Crystal, System, Functional, Remark, Result
hydrogenated amorphous silicon carbonitride (SiCN:H) with 21% H (modelled as Si46N32C26H28), "reaction Si-N + H2O → Si-OH + H-N of one molecule with one Si-N bond, at one 1.79 Å bond picked for a low transition state and for a low product, with the attacked Si bonded to 1 H and 3 N, and the leaving N to 3 Si at angles of 89° and 120° to the bond, before the molecule comes", r²SCAN+rVV10, the glass is a bond-switching model, Bader charge of the attacked Si 2.97 e; Bader charge of the leaving N -2.31 e
one N atom replacing one O atom in amorphous In-Zn oxide (In:Zn atomic ratio 2:1), "charge 0, with N bonded to Zn at 1.89 Å, Zn at 2.02 Å, In at 2.09 Å", DFT-r2SCAN, a learned potential made the glass, Bader charge of that N -1.09 e